| formula | case | method | remark | result |
|---|---|---|---|---|
| (101)-oriented α-cristobalite SiO₂ with a single-silanol surface concentration of 4.9 × 10¹⁴ cm⁻² | O atom (in C4H11O3Si; bonded to C and Si) of the adsorbed product of the step O-Si(OEt)3* + H2O → O-Si(OH)(OEt)2* + EtOH (earlier: Si(OEt)4 binds at O-H and loses OEt as EtOH), adsorbate coverage of 0.61 per nm² | r2SCAN+rVV10 | the product may have lower forms | bond length O-C 1.44 Å; bond length O-Si 1.61 Å; height above the adsorbate-free surface's top heavy atom 2.1 Å |
| O(2×2)/Ru(0001) surface with hcp-site O at 1/4 ML coverage | O atom (bonded to C, and to 2 Ru of the surface) of intact adsorbed HCHO, adsorbate coverage of 0.99 per nm² | r2SCAN+rVV10 | - | bond length O-C 1.41 Å; shortest bond length O-Ru (to the surface) 2.10 Å; longest bond length O-Ru (to the surface) 2.11 Å; height above the adsorbate-free surface's top heavy atom 0.6 Å |
| hydroxylated monoclinic HfO₂(1̄11) surface (2.3 terminal OH/nm², 2.3 bridging OH/nm²) | O atom (bonded to C and Si) of intact adsorbed (3-aminopropyl)triethoxysilane, adsorbate coverage of 0.76 per nm² | r2SCAN+rVV10 | partly dissociated, with a bond stretched by over 18%; a bond of the surface opens | bond length O-C 1.41 Å; bond length O-Si 1.67 Å; height above the adsorbate-free surface's top heavy atom 1.5 Å |
| 2×1-reconstructed Si(100) slab with both atoms of every dimer singly H-terminated | O atom (in C7H7O; bonded to C, and to Si of the surface) of reacted benzaldehyde (turned into C7H7O (with H from the slab, on Si)), adsorbate coverage of 0.85 per nm² | r2SCAN+rVV10 | other products may be lower | bond length O-C 1.42 Å; bond length O-Si (to the surface) 1.65 Å; height above the adsorbate-free surface's top heavy atom 1.6 Å |